Calculated properties

formula & symmetry & method & result \\
\hline
Ba3Be3AsP2H3 & R3 & WC & hole mass (harmonic mean over directions) 1.726 m_e \\
molybdenum indium carbide Mo$_{2}$InC & R3m & PET-MAD-S 1.6 (machine-learned potential) & volume 14.7 Å³ per atom \\